Compound; Space group; System; Functional; Result
LaCoTeO₆; P312, trigonal; T = 300 K; r²SCAN+U; "frequency at 50% cumulative lattice thermal conductivity 78 1/cm; frequency at 90% cumulative lattice thermal conductivity 247 1/cm"
Bi2MgS4; C2/m; -; r2SCAN; "distance to the convex hull 0.0 meV atom⁻¹; E_coh 3.37 eV per atom; calculated density 5.55 g/cm³; E_form (SOC) -0.700 eV per atom"